compound, symmetry, case, method, computed gap between filled and empty levels [eV]
Sc5Al3N8, P4mm, "neutral N vacancy (site 5 of 6), 32-atom cell", RS-DDH, 0.000